Calculated properties

With LAK, we obtain for AuCuGa2O4 (P-6m2, hexagonal) a directional harmonic mean hole mass ⟨1/mh*⟩⁻¹ of 0.923 mₑ.
Calculations on GaBNAs (P-6m2, hexagonal) with GLLB-SC yield a directional harmonic mean hole mass ⟨1/mh*⟩⁻¹ of 0.188 mₑ.
Calculations on Li3Lu2ScTe6 (P-31m) with rMS-RPBEl yield a directional harmonic mean hole mass ⟨1/mh*⟩⁻¹ of 0.302 mₑ and a ΔE_mix vs. P-3m1 LiLuTe2 and P-3m1 LiScTe2 of 2.088 meV atom⁻¹.
With LDA, we obtain for Mg4S2SeTe (Cm, monoclinic) (remark: doubtful) a directional harmonic mean hole mass ⟨1/mh*⟩⁻¹ of 0.427 mₑ.